1. low-density amorphous InGaZnO4 (5.24 g/cm³), O atom (bonded to 1 In, 1 Ga and 1 Zn at 1.82 to 2.05 Å), defect-free, melt-quenched sample 7: HSE06 on r2SCAN geometries (remark: such values missed their lab check; a learned potential made the glass) NQCC C_Q for ¹⁷O 5.08 MHz